Calculated properties

cuprous oxide in Pn-3m, Mg<sub>Cu</sub>-V<sub>Cu</sub> associate, q = 0 by r²SCAN (remark: such values missed their lab check, which had only other elements) → initial-state Cu 2p binding-energy shift from the perfect crystal (mean over 4 atoms 2.8 Å from the defect's centre) 0.10 eV, initial-state Cu 2p binding-energy shift from the perfect crystal (mean over 3 atoms 3.2 Å from the defect's centre) -0.05 eV, initial-state Cu 2p binding-energy shift from the perfect crystal (mean over 4 atoms 3.7 Å from the defect's centre) -0.05 eV